DFT results

Bi2La3Te (space group P-3m1) was studied in PBEsol, where its lowest zone-center optical phonon frequency (negative if imaginary) equals 62.53 cm-1.

Within PET-OMat-S (machine-learned potential), In3P2As (space group P63mc) is found to have a lowest zone-center optical phonon frequency (negative if imaginary) of 29.92 cm-1.

AlCuFeTi (space group F-43m) was studied in PBEsol, where its lowest zone-center optical phonon frequency (negative if imaginary) equals 171.1 cm-1.

Sn2ZrS2Se4 (space group Cm) was studied in rVV10, where its lowest zone-center optical phonon frequency (negative if imaginary) equals 35.62 cm-1.

Within PET-OMAD-S (machine-learned potential), ordered In0.8Al0.2P (space group I-4m2) is found to have a lowest zone-center optical phonon frequency (negative if imaginary) of 54.16 cm-1.

Within PET-MAD-S 1.6 (machine-learned potential), LaSr2F8 (space group Immm) is found to have a lowest zone-center optical phonon frequency (negative if imaginary) of 37.30 cm-1.

Within SevenNet-0 (machine-learned potential), PtTa (space group Pmma) is found to have a lowest zone-center optical phonon frequency (negative if imaginary) of 33.82 cm-1.

Within PBEsol, Mo3Nb2Ti (space group P4/mmm) is found to have a lowest zone-center optical phonon frequency (negative if imaginary) of 64.47 cm-1.